DFT results

Calculations on triclinic AlIn5O4 (space group P-1) with DFT-r2SCAN yield an enthalpy of formation of -1.57 eV per atom. Calculations on Mg2ZnO3 (space group P-3m1) with AFQMC on cohesion (against r²SCAN) yield a ΔE_coh (AFQMC − DFT) of -0.07 eV per atom. Calculations on orthorhombic AlGe3MoN5 (space group Pca21) with DFT-r2SCAN yield an enthalpy of formation of -0.49 eV per atom. Calculations on trigonal Na3Se6TiY2 (space group P-3m1) (double counting: fixed, bands: pbesol, kelvin: 600) with PBEsol+DMFT at 600 K with a fixed double counting yield a magnetic-ion contribution to the states at the poorer edge of the DMFT gap (0 if there is no gap or a wide band sets it) of 0.00 %. Calculations on Mn3Sc2In6Al13O36 (space group Cm) with DFT-r2SCAN yield a calculated VBM–CBM gap of 0.61 eV. Calculations on Mg7Ni5Sb2 (space group P-3m1) with the learned potential PET-OMATPES, at its own relaxed structure and not DFT's yield a MLIP-relaxed volume of 19.08 Å³ per atom, a formation energy ΔE_f with structures relaxed and evaluated by a machine-learned interatomic potential of -0.154 eV per atom and an energy relative to competing phases from a machine-learning potential at its own optimized geometries of 125 meV/atom. With r²SCAN+rVV10, we obtain for tetragonal MgOSn (space group P4/mmm) (non-spin-polarized) a calculated VBM–CBM gap of 0.00 eV. Calculations on trigonal InPTeZn (space group P3m1) (light: sun, lifetime: 1, gap: HSE06, bands: semilocal) with a photovoltaic cell's simulation (drift-diffusion, with HSE06's gap and AMSET on r²SCAN's bands) yield a PCE under solar illumination of 13.9 %, an open-circuit photovoltage under sunlight of 0.49 V, a short-circuit responsivity under the solar spectrum of 404 mA/W and a fill factor (FF) under sunlight of 71 %. With r²SCAN+rVV10, we obtain for trigonal N2O6SSe2Zr6 (space group P-3m1) a net spin moment of 0.00 μ_B/atom. Calculations on cubic Mn4NbV (space group F-43m) (non-spin-polarized) with DFT-r2SCAN yield an enthalpy of formation of 0.19 eV per atom. Calculations on tetragonal Al2As2GaNaSe2 (space group P-4m2) (light: 520, lifetime: 1, gap: HSE06, bands: semilocal) with AMSET (on r²SCAN's bands) yield an electron drift mobility in the PV cell of 283.9 cm²/Vs and a hole mobility (μ_h) of the cell's absorber of 19.0 cm²/Vs. With DFT-HSE06, we obtain for MgSnSb2 (space group P-42c) a calculated smallest direct band-gap energy E_g,dir of 0.48 eV and a calculated SOC-corrected band gap of 0.15 eV. With DFT-r2SCAN, we obtain for cubic InMg2O4 (space group Fd-3m) a net spin moment of 0.14 μ_B/atom. Calculations on tetragonal Co2Cu3N3Sr2 (space group P42/mmc) with DFT-r2SCAN yield a largest local moment of 1.85 μ_B, a saturation magnetisation μ_0M_s of 0.33 T, an absolute spin polarisation at the Fermi level of 90 % and a ferromagnetic stabilization energy relative to the lowest competing magnetic order of 5 meV per magnetic atom. With DFT-r2SCAN, we obtain for FeBeSi2 (space group I-4m2) an enthalpy of formation of 0.16 eV per atom. Calculations on monoclinic Mn3Pt2Se8 (space group C2/m) with DFT-r2SCAN yield a bulk modulus of 43 GPa.